When gaseous IrF6 (name: iridium hexafluoride) is calculated with binary-encounter-Bethe (BEB) theory on Hartree-Fock orbitals with an ωB97M-V threshold (remark: not checked against measurements; its ionization threshold is unsure; Hartree-Fock's electronic state may differ from DFT's), the maximum total electron-impact ionization cross section is 9.40 Å² and the electron energy E_max at peak ionization cross section is 126 eV.
We ran binary-encounter-Bethe (BEB) theory on Hartree-Fock orbitals with an ωB97M-V threshold on gaseous SFCl (name: chlorofluorosulfur) and found that its maximum total electron-impact ionization cross section is 7.00 Å².
We ran binary-encounter-Bethe (BEB) theory on Hartree-Fock orbitals with an ωB97M-V threshold on gaseous WOCl4(OMe2) (name: tetrachloro(dimethyl ether)oxotungsten) (remark: not checked against measurements; Hartree-Fock's electronic state may differ from DFT's) and found that its maximum total electron-impact ionization cross section is 23.3 Å² and its electron energy E_max at peak ionization cross section is 79 eV.
When gaseous GaHBr (name: bromohydridogallium) is calculated with binary-encounter-Bethe (BEB) theory on Hartree-Fock orbitals with an ωB97M-V threshold (remark: not checked against measurements), the maximum total electron-impact ionization cross section is 7.75 Å² and the electron energy E_max at peak ionization cross section is 62 eV.